DFT results

Zr substituting for Ti (13-fold site) in Ti6FeIn2 in P-62m (1 in 18) was studied in GGA-PBEsol, where its substitutional energy equals 0.0 eV.
Within HSE06, a (100)-oriented surface of MgHg2Se3 in Imm2 (slab thickness = 8.6 Å) is found to have an EA of 4.3 eV.
SrCa2In4O9 in R32 was studied in SevenNet-0+D3(BJ) (machine-learned potential), where its c44 equals 20.29 GPa, its maximum phonon frequency at Γ (simulation cell) equals 642.6 cm-1, its Poisson's ratio ν_H in the Hill approximation equals 0.364, its longitudinal wave speed c_L in a polycrystal equals 5.618 km/s, its transverse sound velocity v_t of the polycrystalline aggregate equals 2.595 km/s and its Debye temperature from elastic constants equals 358.9 K.
Within BEEF-vdW, a (100)-oriented surface of Mg4LaIr2 in P42/mnm (slab thickness = 8.4 Å) is found to have a WF of 3.9 eV.